crystal	space group	theory	remark	result
CsNaF2	R-3m	revPBE	-	C$_{33}$ 48.64 GPa; C$_{44}$ 14.97 GPa; ν (Hill average) 0.299; polycrystalline longitudinal elastic wave velocity v$_l$ 3.401 km s⁻¹; isotropic aggregate V$_S$ 1.819 km s⁻¹; elastic-constant Debye temperature T$_D$ 219.4 K
SnPbO2	Cm	LDA	doubtful	theoretical smallest direct gap 1.280 eV